| crystal | symmetry | method | volume [Å³ per atom] |
|---|---|---|---|
| LaSi2Sb | P4/mmm | PET-OMat-S (machine-learned potential) | 22.7 |